Relaxed structures from a DFT study of CH3CH(CH3)NC(C)NCH(CH3)CH3 adsorbed on Co/Si-terminated CoSi2(110)

They can include metastable forms and reference structures, such as a clean host or a free molecule. Learned potentials proposed many of the starting structures, and made any amorphous part.

A slab (C8Co40H14N2Si80), relaxed in rev-vdW-DF2 with the first 72 atoms held:
144
Lattice="13.1029 0 0 -4.3676 12.3535 0 0 0 25" pbc="T T F"
Co 0 0 6
Co 6.551 0 6
Si 2.184 0.772 6
Si 8.735 0.772 6
Si 0 2.316 6
Si 6.551 2.316 6
Co 2.184 3.088 6
Co 8.735 3.088 6
Si 4.368 3.861 6
Si 10.919 3.861 6
Si 2.184 5.405 6
Si 8.735 5.405 6
Co -2.184 6.177 6
Co 4.368 6.177 6
Si 0 6.949 6
Si 6.551 6.949 6
Si -2.184 8.493 6
Si 4.368 8.493 6
Co 0 9.265 6
Co 6.552 9.265 6
Si 2.184 10.037 6
Si 8.735 10.037 6
Si 0 11.581 6
Si 6.551 11.581 6
Co 3.276 0 7.891
Co 9.827 0 7.891
Si 5.46 0.772 7.891
Si 12.011 0.772 7.891
Si 3.276 2.316 7.891
Si 9.827 2.316 7.891
Co -1.092 3.088 7.891
Co 5.459 3.088 7.891
Si 1.092 3.861 7.891
Si 7.643 3.861 7.891
Si -1.092 5.405 7.891
Si 5.46 5.405 7.891
Co 1.092 6.177 7.891
Co 7.643 6.177 7.891
Si 3.276 6.949 7.891
Si 9.827 6.949 7.891
Si 1.092 8.493 7.891
Si 7.643 8.493 7.891
Co -3.276 9.265 7.891
Co 3.276 9.265 7.891
Si -1.092 10.037 7.891
Si 5.46 10.037 7.891
Si -3.276 11.581 7.891
Si 3.276 11.581 7.891
Co 0 0 9.783
Co 6.551 0 9.783
Si 2.184 0.772 9.783
Si 8.735 0.772 9.783
Si 0 2.316 9.783
Si 6.551 2.316 9.783
Co 2.184 3.088 9.783
Co 8.735 3.088 9.783
Si 4.368 3.861 9.783
Si 10.919 3.861 9.783
Si 2.184 5.405 9.783
Si 8.735 5.405 9.783
Co -2.184 6.177 9.783
Co 4.368 6.177 9.783
Si 0 6.949 9.783
Si 6.551 6.949 9.783
Si -2.184 8.493 9.783
Si 4.368 8.493 9.783
Co 0 9.265 9.783
Co 6.552 9.265 9.783
Si 2.184 10.037 9.783
Si 8.735 10.037 9.783
Si 0 11.581 9.783
Si 6.551 11.581 9.783
Co 3.274 0.013 11.614
Co 9.822 0.004 11.633
Co 5.455 3.102 11.619
Co 7.641 6.174 11.62
Co -3.249 9.261 11.62
Si 12.017 0.743 11.711
Si 5.466 0.775 11.695
Si 3.273 2.321 11.682
Si 9.796 2.315 11.71
Co 11.996 3.066 11.666
Si 1.079 3.828 11.669
Si 7.649 3.851 11.708
Si -1.112 5.382 11.667
Si 5.455 5.429 11.713
Si 3.3 6.939 11.725
Si 9.826 6.949 11.682
Si 1.084 8.507 11.688
Si 7.663 8.496 11.685
Co 3.282 9.265 11.685
Si -1.073 10.051 11.695
Si 5.491 10.057 11.689
Si -3.281 11.584 11.704
Si 3.273 11.601 11.695
Co 1.104 6.168 11.76
Si 0.026 2.278 13.521
Co 2.184 3.06 13.534
Si 4.382 3.84 13.532
Si 10.87 3.875 13.52
Si 8.69 5.396 13.544
Co 10.875 6.171 13.53
Si 4.5 8.509 13.479
Co 6.645 9.303 13.545
Co 6.553 0.03 13.572
Si 2.205 0.727 13.556
Si 8.76 0.736 13.566
Si 6.488 2.36 13.554
Co 8.701 3.06 13.592
Si 2.257 5.331 13.577
Co 4.443 6.214 13.628
Si -0.104 6.902 13.586
Si 6.615 6.948 13.564
Si -2.164 8.521 13.571
Co 0.06 9.367 13.605
Si 8.859 9.988 13.568
Si 2.222 10.077 13.557
Si 6.508 11.612 13.558
Si -0.037 11.658 13.558
Co 8.723 12.313 13.59
C 1.022 8.013 14.536
N 3.224 8.932 14.836
C 2.309 7.782 14.883
N 2.869 6.443 14.971
H 3.981 10.627 15.746
H 5.731 8.917 16.048
C 3.671 9.629 16.109
H 3.762 3.951 16.247
H 1.24 4.522 16.256
H 4.955 5.274 16.351
C 2.88 5.943 16.412
H 0.719 6.188 16.633
H 1.646 10.295 16.567
C 3.973 4.928 16.708
C 1.499 5.434 16.818
C 4.888 8.979 16.756
H 3.096 6.845 17.004
H 4.684 7.966 17.13
C 2.499 9.808 17.064
H 2.15 8.845 17.466
H 5.213 9.597 17.606
H 4.028 4.779 17.797
H 1.493 5.188 17.89
H 2.813 10.439 17.907

A slab (C8Co40H14N2Si80), relaxed in rev-vdW-DF2 with the first 72 atoms held:
144
Lattice="13.1029 0 0 -4.3676 12.3535 0 0 0 25" pbc="T T F"
Co 0 0 6
Co 6.551 0 6
Si 2.184 0.772 6
Si 8.735 0.772 6
Si 0 2.316 6
Si 6.551 2.316 6
Co 2.184 3.088 6
Co 8.735 3.088 6
Si 4.368 3.861 6
Si 10.919 3.861 6
Si 2.184 5.405 6
Si 8.735 5.405 6
Co -2.184 6.177 6
Co 4.368 6.177 6
Si 0 6.949 6
Si 6.551 6.949 6
Si -2.184 8.493 6
Si 4.368 8.493 6
Co 0 9.265 6
Co 6.552 9.265 6
Si 2.184 10.037 6
Si 8.735 10.037 6
Si 0 11.581 6
Si 6.551 11.581 6
Co 3.276 0 7.891
Co 9.827 0 7.891
Si 5.46 0.772 7.891
Si 12.011 0.772 7.891
Si 3.276 2.316 7.891
Si 9.827 2.316 7.891
Co -1.092 3.088 7.891
Co 5.459 3.088 7.891
Si 1.092 3.861 7.891
Si 7.643 3.861 7.891
Si -1.092 5.405 7.891
Si 5.46 5.405 7.891
Co 1.092 6.177 7.891
Co 7.643 6.177 7.891
Si 3.276 6.949 7.891
Si 9.827 6.949 7.891
Si 1.092 8.493 7.891
Si 7.643 8.493 7.891
Co -3.276 9.265 7.891
Co 3.276 9.265 7.891
Si -1.092 10.037 7.891
Si 5.46 10.037 7.891
Si -3.276 11.581 7.891
Si 3.276 11.581 7.891
Co 0 0 9.783
Co 6.551 0 9.783
Si 2.184 0.772 9.783
Si 8.735 0.772 9.783
Si 0 2.316 9.783
Si 6.551 2.316 9.783
Co 2.184 3.088 9.783
Co 8.735 3.088 9.783
Si 4.368 3.861 9.783
Si 10.919 3.861 9.783
Si 2.184 5.405 9.783
Si 8.735 5.405 9.783
Co -2.184 6.177 9.783
Co 4.368 6.177 9.783
Si 0 6.949 9.783
Si 6.551 6.949 9.783
Si -2.184 8.493 9.783
Si 4.368 8.493 9.783
Co 0 9.265 9.783
Co 6.552 9.265 9.783
Si 2.184 10.037 9.783
Si 8.735 10.037 9.783
Si 0 11.581 9.783
Si 6.551 11.581 9.783
Co 3.279 0 11.623
Co 5.44 3.09 11.608
Co 7.64 6.176 11.623
Co -3.267 9.248 11.612
Co 3.291 9.287 11.644
Co 5.46 12.352 11.632
Si 12.014 0.749 11.71
Si 5.471 0.772 11.705
Si 3.258 2.314 11.705
Si 9.803 2.309 11.71
Co 12.003 3.078 11.652
Si 1.11 3.818 11.717
Si 7.627 3.858 11.683
Si -1.138 5.404 11.707
Si 5.459 5.408 11.683
Si 9.824 6.934 11.698
Si 3.296 6.976 11.671
Si 1.112 8.524 11.671
Si 7.639 8.502 11.705
Si -1.089 10.04 11.683
Si 5.489 10.037 11.711
Si -3.271 11.568 11.681
Si 3.268 11.609 11.711
Co 1.079 6.153 11.817
Si 0.066 2.19 13.526
Co 8.63 3.054 13.546
Si 4.41 3.865 13.541
Si 10.764 3.877 13.524
Co 4.412 6.207 13.531
Si 6.612 6.958 13.549
Si -0.057 7.063 13.537
Si 4.386 8.509 13.537
Co 0.01 9.322 13.534
Si 2.191 10.063 13.534
Si -0.006 11.643 13.549
Co 8.746 12.255 13.544
Co 6.567 0.041 13.594
Si 2.217 0.734 13.559
Si 8.785 0.745 13.563
Si 6.433 2.363 13.572
Co 2.221 3.039 13.614
Si 2.304 5.396 13.572
Si 8.681 5.418 13.571
Co 10.847 6.188 13.594
Si -2.189 8.549 13.553
Co 6.581 9.288 13.594
Si 8.81 9.953 13.566
Si 6.52 11.614 13.562
C -0.77 3.559 14.498
C -0.015 4.634 14.841
N 1.445 4.521 14.94
N -0.603 5.974 14.904
H -1.83 7.252 15.995
H 4.086 4.357 16.233
C -1.008 6.561 16.248
H 0.416 8.205 16.2
H 2.532 2.307 16.33
H 3.384 5.995 16.283
C 1.902 4.386 16.381
H 0.79 2.528 16.66
H 10.701 4.947 16.672
C 3.28 4.967 16.666
C 1.793 2.938 16.848
C 0.088 7.41 16.89
H 1.176 4.975 16.959
C -1.586 5.494 17.167
H 0.975 6.83 17.18
H -0.832 4.76 17.489
H 3.428 4.991 17.756
H -0.312 7.892 17.795
H 1.99 2.884 17.93
H -1.994 5.979 18.066

A slab (C8Co40H14N2Si80), relaxed in rev-vdW-DF2 with the first 72 atoms held:
144
Lattice="13.1029 0 0 -4.3676 12.3535 0 0 0 25" pbc="T T F"
Co 0 0 6
Co 6.551 0 6
Si 2.184 0.772 6
Si 8.735 0.772 6
Si 0 2.316 6
Si 6.551 2.316 6
Co 2.184 3.088 6
Co 8.735 3.088 6
Si 4.368 3.861 6
Si 10.919 3.861 6
Si 2.184 5.405 6
Si 8.735 5.405 6
Co -2.184 6.177 6
Co 4.368 6.177 6
Si 0 6.949 6
Si 6.551 6.949 6
Si -2.184 8.493 6
Si 4.368 8.493 6
Co 0 9.265 6
Co 6.552 9.265 6
Si 2.184 10.037 6
Si 8.735 10.037 6
Si 0 11.581 6
Si 6.551 11.581 6
Co 3.276 0 7.891
Co 9.827 0 7.891
Si 5.46 0.772 7.891
Si 12.011 0.772 7.891
Si 3.276 2.316 7.891
Si 9.827 2.316 7.891
Co -1.092 3.088 7.891
Co 5.459 3.088 7.891
Si 1.092 3.861 7.891
Si 7.643 3.861 7.891
Si -1.092 5.405 7.891
Si 5.46 5.405 7.891
Co 1.092 6.177 7.891
Co 7.643 6.177 7.891
Si 3.276 6.949 7.891
Si 9.827 6.949 7.891
Si 1.092 8.493 7.891
Si 7.643 8.493 7.891
Co -3.276 9.265 7.891
Co 3.276 9.265 7.891
Si -1.092 10.037 7.891
Si 5.46 10.037 7.891
Si -3.276 11.581 7.891
Si 3.276 11.581 7.891
Co 0 0 9.783
Co 6.551 0 9.783
Si 2.184 0.772 9.783
Si 8.735 0.772 9.783
Si 0 2.316 9.783
Si 6.551 2.316 9.783
Co 2.184 3.088 9.783
Co 8.735 3.088 9.783
Si 4.368 3.861 9.783
Si 10.919 3.861 9.783
Si 2.184 5.405 9.783
Si 8.735 5.405 9.783
Co -2.184 6.177 9.783
Co 4.368 6.177 9.783
Si 0 6.949 9.783
Si 6.551 6.949 9.783
Si -2.184 8.493 9.783
Si 4.368 8.493 9.783
Co 0 9.265 9.783
Co 6.552 9.265 9.783
Si 2.184 10.037 9.783
Si 8.735 10.037 9.783
Si 0 11.581 9.783
Si 6.551 11.581 9.783
Co -1.065 3.087 11.622
Co 1.096 6.188 11.611
Co 7.641 6.181 11.635
Co 3.27 9.279 11.623
Co 5.456 12.352 11.613
Si 5.483 0.766 11.716
Si 12.006 0.774 11.681
Si 3.269 2.333 11.689
Si 9.847 2.32 11.684
Co 5.467 3.087 11.717
Si 1.114 3.872 11.697
Si 7.672 3.871 11.692
Si -1.091 5.41 11.701
Si 5.456 5.42 11.696
Si 9.841 6.928 11.703
Si 3.286 6.953 11.697
Si 1.092 8.498 11.685
Si 7.613 8.495 11.707
Co 9.812 9.248 11.67
Si -1.105 10.002 11.665
Si 5.464 10.029 11.707
Si -3.301 11.562 11.665
Si 3.27 11.601 11.71
Co -1.085 12.348 11.744
Si 6.674 2.342 13.535
Co 8.827 3.121 13.544
Si 8.736 5.43 13.512
Si 6.569 6.931 13.545
Si -2.152 8.464 13.519
Co 0.005 9.236 13.537
Si 8.681 10.053 13.516
Si 0.05 11.502 13.536
Si 6.487 11.58 13.548
Co 8.675 12.344 13.53
Co 6.619 0.039 13.613
Si 2.064 0.702 13.581
Si 8.793 0.771 13.557
Si 0.018 2.339 13.568
Co 2.247 3.173 13.604
Si 11.037 3.821 13.567
Si 4.415 3.901 13.598
Si 2.155 5.467 13.553
Co 4.375 6.208 13.573
Co 10.925 6.15 13.588
Si 0.04 6.902 13.553
Si 4.302 8.539 13.557
Co 6.517 9.242 13.594
Si 2.205 10.01 13.561
C 3.19 1.798 14.533
N 5.052 0.236 14.927
C 4.475 1.569 14.887
N 5.374 2.731 14.91
H 6.885 4.947 15.87
H 0.744 10.801 15.978
H 7.816 3.437 16.062
H 2.987 11.816 16.216
C 5.659 3.21 16.328
C 0.814 11.868 16.258
C 6.946 4.005 16.434
H 4.364 4.958 16.362
H -1.32 12.002 16.675
H 3.525 3.433 16.754
H 5.771 2.287 16.916
C 4.466 3.988 16.875
C 2.175 12.057 16.92
C -0.358 12.185 17.177
H 6.706 0.726 17.29
H 4.021 0.879 17.515
H 7.128 4.251 17.491
H 2.254 11.375 17.78
H 4.621 4.185 17.946
H -0.305 11.54 18.066

A slab (C8Co40H14N2Si80), relaxed in rev-vdW-DF2 with the first 72 atoms held:
144
Lattice="13.1029 0 0 -4.3676 12.3535 0 0 0 25" pbc="T T F"
Co 0 0 6
Co 6.551 0 6
Si 2.184 0.772 6
Si 8.735 0.772 6
Si 0 2.316 6
Si 6.551 2.316 6
Co 2.184 3.088 6
Co 8.735 3.088 6
Si 4.368 3.861 6
Si 10.919 3.861 6
Si 2.184 5.405 6
Si 8.735 5.405 6
Co -2.184 6.177 6
Co 4.368 6.177 6
Si 0 6.949 6
Si 6.551 6.949 6
Si -2.184 8.493 6
Si 4.368 8.493 6
Co 0 9.265 6
Co 6.552 9.265 6
Si 2.184 10.037 6
Si 8.735 10.037 6
Si 0 11.581 6
Si 6.551 11.581 6
Co 3.276 0 7.891
Co 9.827 0 7.891
Si 5.46 0.772 7.891
Si 12.011 0.772 7.891
Si 3.276 2.316 7.891
Si 9.827 2.316 7.891
Co -1.092 3.088 7.891
Co 5.459 3.088 7.891
Si 1.092 3.861 7.891
Si 7.643 3.861 7.891
Si -1.092 5.405 7.891
Si 5.46 5.405 7.891
Co 1.092 6.177 7.891
Co 7.643 6.177 7.891
Si 3.276 6.949 7.891
Si 9.827 6.949 7.891
Si 1.092 8.493 7.891
Si 7.643 8.493 7.891
Co -3.276 9.265 7.891
Co 3.276 9.265 7.891
Si -1.092 10.037 7.891
Si 5.46 10.037 7.891
Si -3.276 11.581 7.891
Si 3.276 11.581 7.891
Co 0 0 9.783
Co 6.551 0 9.783
Si 2.184 0.772 9.783
Si 8.735 0.772 9.783
Si 0 2.316 9.783
Si 6.551 2.316 9.783
Co 2.184 3.088 9.783
Co 8.735 3.088 9.783
Si 4.368 3.861 9.783
Si 10.919 3.861 9.783
Si 2.184 5.405 9.783
Si 8.735 5.405 9.783
Co -2.184 6.177 9.783
Co 4.368 6.177 9.783
Si 0 6.949 9.783
Si 6.551 6.949 9.783
Si -2.184 8.493 9.783
Si 4.368 8.493 9.783
Co 0 9.265 9.783
Co 6.552 9.265 9.783
Si 2.184 10.037 9.783
Si 8.735 10.037 9.783
Si 0 11.581 9.783
Si 6.551 11.581 9.783
Co 3.271 0.004 11.63
Co 9.826 0.011 11.615
Co -1.096 3.099 11.628
Co 1.091 6.175 11.62
Co 3.304 9.262 11.624
Si 5.466 0.747 11.709
Si 12.019 0.77 11.697
Si 3.246 2.314 11.709
Si 9.828 2.321 11.682
Co 5.445 3.07 11.664
Si 7.629 3.83 11.664
Si 1.099 3.851 11.707
Si -1.095 5.423 11.714
Si 5.438 5.386 11.667
Co 7.649 6.18 11.746
Si 9.855 6.938 11.719
Si 3.277 6.95 11.684
Si 1.112 8.496 11.687
Si 7.634 8.511 11.689
Co -3.269 9.26 11.684
Si 5.482 10.047 11.702
Si -1.062 10.054 11.691
Si -3.277 11.597 11.695
Si 3.27 11.585 11.703
Si -0.052 2.343 13.548
Si 6.58 2.288 13.522
Co 8.742 3.066 13.529
Si 4.325 3.875 13.523
Si 8.8 5.34 13.52
Si 2.142 5.396 13.543
Co 4.327 6.172 13.532
Si -2.057 8.496 13.48
Co 0.088 9.298 13.546
Si -0.034 11.613 13.546
Co 0 0.011 13.572
Si 2.206 0.735 13.565
Si 8.759 0.731 13.554
Co 2.155 3.059 13.589
Si 10.944 3.833 13.565
Co -2.104 6.202 13.631
Si 0.062 6.941 13.569
Si 6.453 6.902 13.593
Si 4.389 8.521 13.573
Co 6.62 9.357 13.621
Si 2.3 9.996 13.568
Si 8.776 10.053 13.556
Si 6.512 11.65 13.557
Co 2.177 12.321 13.588
C 7.586 8 14.554
N 9.786 8.919 14.848
N 9.414 6.406 14.944
C 8.871 7.761 14.923
H -2.798 10.739 15.698
H 9.552 4.581 15.909
H -0.744 9.457 15.864
C -2.895 9.706 16.085
H 7.226 5.33 16.233
C 9.388 5.622 16.243
C -1.529 9.307 16.628
H -1.619 6.011 16.664
H 8.14 10.012 16.692
C 8.019 5.687 16.91
H -1.481 8.265 16.958
C 9.101 9.701 17.128
C 10.521 5.969 17.196
H 7.764 6.71 17.222
H -1.28 9.959 17.479
H 8.965 8.707 17.576
H 10.345 6.924 17.709
H 8.02 5.043 17.802
H 9.361 10.406 17.93
H 10.591 5.189 17.969
